r²SCAN predicts that Tb2Zn2Ga3 intermetallic in #63 has a mean atomic volume of 19.4 Å^3/atom.
r²SCAN gives Cu2HgSiTe2Se2 in C2 a mean atomic volume of 25.1 Å^3/atom.